Formula & Symmetry & Functional & Calculated E$_{g}$ [eV] \\
\hline
Ti4Pt3NiGe4 & R3m & r²SCAN0 & 1.97 \\